DFT results

formula, system, theory, remark, area-normalised count of contacts from film hafnium to electrode vanadium [per nm²], length of the shortest contact between hafnium in the film and vanadium in the electrode [Å], average Hf(film)–V(electrode) contact distance [Å]
"MFM capacitor at V = 0 (film: Pca21 Hf0.5Zr0.5O2 (001), both electrodes: V (110))", "8 cation planes thick, ordered alloy, bcc V strained to fit the film, abrupt single-domain model, polarization counted from cubic fluorite, at the interface that the polarization points away from", r2SCAN+rVV10, not checked against measurements, 15.1, 2.77, 3.41